| Compound | Symmetry | Case | Functional | Remark | Result |
|---|---|---|---|---|---|
| Ga6AsP5 | C222 | -0.8% uniaxial strain along [010] | PBEsol | - | energy relative to the unstrained structure 0.430 meV/atom; tension-positive uniaxial stress -0.757 GPa |
| wurtzite-stannite Ag2HgSnSe4 | - | +3% uniaxial strain along [010], other dimensions held | SOGGA | - | energy relative to the unstrained structure 4.965 meV/atom; tension-positive uniaxial stress 1.994 GPa |
| Mo4Rh8Co3Ni | Cm | +2% biaxial strain in the (010) plane, other dimensions held | r²SCAN | doubtful | energy relative to the unstrained structure 19.35 meV/atom; mean in-plane normal stress in the tension-positive convention 10.92 GPa |
| SrCu4Sn2 | I4/mcm | +2.4% biaxial strain in the (001) plane, other dimensions held | HSE06 | doubtful | energy relative to the unstrained structure 10.73 meV/atom |
| GeSiO4 | Fdd2 | +1.5% uniaxial strain along [001] | rigid-ion Morse (force field) | - | energy relative to the unstrained structure 0.809 meV/atom; tension-positive uniaxial stress 1.143 GPa |
| Cu2HgGeSe2Te2 | Amm2 | +3.6% uniaxial strain along [100] | GAM | - | energy relative to the unstrained structure 4.897 meV/atom; tension-positive uniaxial stress 1.519 GPa |
| Ta7Pt6 | R-3m | -0.5% uniaxial strain along [11-20] | MACE-MPA-0 (machine-learned potential) | - | energy relative to the unstrained structure 0.356 meV/atom; tension-positive uniaxial stress -1.407 GPa |
| C7H11NO5 | P-1 | +2% uniaxial strain along [010] | rVV10 | - | energy relative to the unstrained structure 0.121 meV/atom; tension-positive uniaxial stress 0.253 GPa |